Calculated properties

## Co2 Si2 Zr1 [I4/mmm, tetragonal], (100) facet, 7.4 Å film
DFT (PBE) results
DOS within ~0.2 eV of EF: 1.018 states/eV per atom

## TaNbAsP [Imm2]
revPBE results
DOS within ~0.2 eV of EF: 0.138 states/eV per atom

## Au1 La1 [Cmcm, orthorhombic], (010) facet, 22.7 Å film
DFT (r2SCAN) results
DOS within ~0.2 eV of EF: 0.771 states/eV per atom

## CrB-type CaSi [Cmcm], (001) surface, 7.7 Å film
DFT (r2SCAN) results
DOS within ~0.2 eV of EF: 0.445 states/eV per atom

## D022 NbPd3 [I4/mmm, tetragonal], (100) facet, 7.8 Å film
DFT (PBEsol) results
DOS within ~0.2 eV of EF: 0.913 states/eV per atom

## vanadium disulfide [P-3m1, trigonal], two-dimensional (2D) nanosheet, 2 layers
DFT (PBE) results
DOS within ~0.2 eV of EF: 0.706 states/eV per atom

## Nb2MoN3 [Cmcm], (100) surface, 4.4 Å film
r²SCAN+D3(BJ)-ATM results
DOS within ~0.2 eV of EF: 0.849 states/eV per atom

## MoRu [P-6m2], (11-20) surface, 5.5 Å film
DFT (PBEsol) results
DOS within ~0.2 eV of EF: 1.176 states/eV per atom

## C16 Zr2Fe
DFT-LDA results
DOS within ~0.2 eV of EF: 1.010 states/eV per atom

## Pt2 Sn3 [P63/mmc, hexagonal], (0001) facet, 19.5 Å film
DFT (PBE) results
DOS within ~0.2 eV of EF: 0.400 states/eV per atom

## Ba1 Mg2 Tl1 [Fm-3m, cubic], (110) facet, 5.4 Å film
PBE+D3(BJ) results
remark: doubtful
DOS within ~0.2 eV of EF: 0.833 states/eV per atom

## Ge1 Ni1 Pt1 Si1 [P21/m, monoclinic]
DFT (PBEsol) results
DOS within ~0.2 eV of EF: 0.369 states/eV per atom

## dicalcium nitride [R-3m, rhombohedral]
PBE+D3(BJ) results
DOS within ~0.2 eV of EF: 0.304 states/eV per atom
Fermi velocity averaged over the Fermi surface: 4.591 10⁵ m/s

## YNiC2 [Amm2], (010) surface, 4.5 Å film
DFT (PBEsol) results
DOS within ~0.2 eV of EF: 0.723 states/eV per atom

## CoNiGeSi [P4mm]
optB88-vdW results
remark: doubtful
DOS within ~0.2 eV of EF: 0.459 states/eV per atom

## FeB-type titanium monosilicide, (100) facet, 9.7 Å film
DFT (PBEsol) results
DOS within ~0.2 eV of EF: 0.556 states/eV per atom